According to CCSD(T)//ωB97X-D3(BJ), the gas-phase dissociative electron attachment e⁻ + SiH3(CH2Ph) → SiH3 + CH2Ph⁻ (remark: not checked against measurements) has a thermochemical threshold energy at 0 K of 2.31 eV.
At the r²SCAN level, C on O's site in rhombohedral BaTiO3 [R3m] shows a Bader charge of the C atom (defect charge +6) of 2.24 e, a Bader charge of the C atom (defect charge +4) of 1.18 e, a Bader charge of the C atom (defect charge 0) of -1.07 e and a Bader charge of the C atom (defect charge -2) of -1.53 e.
At the LDA level, Lu,Nb-codoped polar orthorhombic ZrO2 (Pca2₁) with 12.5% Lu and 12.5% Nb on the cation sites (stress-free, one quasi-random Zr24Lu4Nb4O64 cell) (remark: not checked against measurements) shows a lattice constant a of 5.211 Å, a lattice constant b of 5.012 Å and a lattice constant c of 5.032 Å.
At the r2SCAN+rVV10 level, MoCl5 adsorbed on a full inhibitor layer of butylamine (bound by BuNH2 → C4H11N*; 1.7 per nm²), less one molecule per cell, on amorphous Si3N4 with 4.3×10¹⁴ cm⁻² NH2 and 4.3×10¹⁴ cm⁻² NH (1.16 nm² cell) (remark: not checked against measurements; a better pose may have been missed; one patch of a glass that a learned potential made; the slab has a lower form) shows a molecular adsorption energy (negative if bound) of -1.91 eV.
At the r2SCAN+rVV10 level, a freestanding Hf0.5Zr0.5O2 membrane with (001) faces and 6 cation layers, derived from the polar oIII polymorph (Pca2_1) (polar axis c, Hf and Zr in alternate planes, 1×2 cell, with 2 × (OH⁻ added on the positive face and H⁺ added on the negative face), doped with 2 Gd for Hf and 1 O vacancy per 53 Å² cell, dopants in the outermost cation layer at the polarization's negative face) (remark: not checked against measurements) shows a solution energy (taking up bixbyite Gd2O3 and giving off monoclinic HfO2) of -0.462 eV per Gd.
According to HSE06 on r2SCAN geometries, the embedded four-layer slab with cubic stacking on (0001) in GaN [P63mc, no. 186] (both faces together, repeated every 57 Å) (remark: not checked against measurements) has a computed band gap narrowing of 0.185 eV, a valence band edge relative to the perfect crystal's of 0.096 eV, a conduction band edge relative to the perfect crystal's of -0.090 eV and a computed band gap without the fault of 3.214 eV.
According to HSE06-D3(BJ) on r2SCAN+rVV10 geometries, AbA-BcB-AbA-BcB-AbA-stacked 5-layer WSe2 (sites lettered from the bottom, anions in capitals) (remark: not checked against measurements) has an electrostatic potential step (vacuum above minus below) of 0.0 mV and an out-of-plane 2D polarization (positive upward) of 0.000 pC/m.
At the transition-state theory on HSE06-D3(BJ)//r2SCAN+rVV10 level, the reaction [C2H5O]* + Mo(CO)6 → [C2H5O]Mo(CO)5* + CO at a full inhibitor layer of ethanol (bound by EtOH + OH* → C2H5O* + H2O; 5.4 per nm²) on amorphous Al2O3 with 7.2 OH per 100 Å² of surface (1.11 nm² cell, gas at 10 Pa) (remark: not checked against measurements; one patch of a glass that a learned potential made; the slab has a lower form; with estimated vibrations) shows a Arrhenius activation energy of the reaction from the adsorbed state (250 °C) of 1.83 eV, a log10 of the rate constant of the reaction from the adsorbed state in s⁻¹ (250 °C) of -5.3, a log10 of the reverse rate constant in s⁻¹ (250 °C) of 12.5 and a log10 of the reaction probability per collision (250 °C) of -17.1.
At the r2SCAN molecular dynamics level, one impact of a neutral 35 eV Ar atom on fluorinated monoclinic HfO2(-111), with 18.3 F per nm² (incident along the normal, on a line that passes 1.14 Å from F 1.0 Å above the top and 1.30 Å from Hf 0.5 Å below the top, slab at 0 K) (remark: one trajectory, not a mean) shows a kinetic energy of the atoms that stay (at the run's end, after 275 fs) of 9.27 eV, a gain in potential energy (at the run's end, after 275 fs) of 13.19 eV and an energy carried off by the damping that stands for the surrounding solid (at the run's end, after 275 fs) of 8.23 eV.
At the PBEsol ΔSCF on r2SCAN+rVV10 geometries level, a surface O atom (bonded to H and 3 La; 0.2 Å below the adsorbate-free surface's top heavy atom) beside the adsorbed product of the step O-H* + MoO2Cl2 → O-MoO2Cl* + HCl on hydroxylated h-La2O3(0001) with 10.0 OH nm⁻² (coverage 0.83 per nm²) (remark: its lab check passed, but had no case like this; one of several forms of this termination; the surface is metastable, as it has a lower form; the product may have lower forms; a little less sure, as it converged slowly) shows a core-level O 1s binding energy (from the vacuum level of the adsorbate-free surface, calibrated to one measured line) of 534.36 eV.
According to scalar-relativistic Hartree-Fock, a two-atom system of uncharged Te and W in free space (lowest electronic state found, head-on collision, by centre-of-mass energy) (remark: not checked against measurements) has a distance of closest approach (at 1000 eV) of 0.749 Å and a distance of closest approach (at 3000 eV) of 0.552 Å.
According to rev-vdW-DF2, CH3CH adsorbed on Ru(0001) (remark: this method missed its lab check) has a formation energy (against CH4(g) and H2(g)) of 0.91 eV.